DFT results

clean TiC (100) facet, Mo(CO)6 adsorbed, 1.21 nm² cell
functional: r2SCAN+rVV10
shortest C_mol···C_surf contact: 1.39 Å
shortest distance from the molecule's O to the surface's Ti: 2.04 Å
shortest distance from the molecule's C to the surface's Ti: 2.31 Å
maximum C-O bond elongation upon adsorption: 14 %
net Bader charge of the adsorbed molecule: -1.08 e